Computed values

Ca6Ga7O16(310) slab in I-43d | r²SCAN | surface energy 0.9 J/m2
NdMg2Ag in Fm-3m, (310) surface | r²SCAN | surface energy 0.9 J/m2